Computed values

We ran rev-vdW-DF2 on the reaction Ir(EtCp)(chd)* + O* → Ir(EtCp)* + cyclo[CH(O)CHCH2CH2CHCH]* on Ir(111) precovered with 7.4 O per nm² (1.61 nm² cell, chd: 1,3-cyclohexadiene) (remark: DFT didn't follow the whole path) and found that its breaking Ir-C bond distance at the TS is 2.15 angstrom, its TS C···O distance (bond formation) is 2.81 angstrom, its TS imaginary mode frequency with a frozen slab (absolute value) is 128 1/cm, its net adsorbate charge at the transition state from Bader analysis is 0.14 e and its zero-point energy contribution to the forward activation barrier is 0.01 eV.